First-principles data

r²SCAN run on trigonal iron cobalt silicide Fe2Co3Si [P-3m1], V_{Co}⁰, at the Co-rich extreme finished: formation energy E_f = 1.2 eV
HSE run on monoclinic zinc indium gallium oxide ZnInGaO4 [P21/m] finished: V/N = 12 Å³/atom
r²SCAN run on tetragonal vanadium germanide V5Ge3 [I4/mcm] finished: ΔHf = -0.4 eV atom⁻¹; vs observed: formation enthalpy = -331.8 kJ/mol (tetragonal, 298 K)
r²SCAN run on triclinic RuTi12Zr3Ba16O48 [P1] finished: ΔHf = -3.4 eV atom⁻¹
r2SCAN+rVV10 run on tetragonal Ba9Ge4O [I4/m] finished: incompressibility = 28 GPa
r2SCAN+rVV10, without spin-orbit coupling, over all directions run on wurtz-stannite CdCu2SiSe4 finished: electron effective mass = 0.13 m_0
r2SCAN+rVV10 run on tetragonal indium bismuth antimonide In2BiSb [I-42d] finished: shear modulus of elasticity = 19 GPa, Young's modulus (Y) = 51 GPa
r²SCAN run on Ti6ON2 [P-31m] finished: shear modulus of elasticity = 104 GPa, Young's modulus (Y) = 265 GPa